Calculations on Ni3VO4(AsO4) (space group C2/m) with r²SCAN+U yield a V/N of 11 Å³ per atom.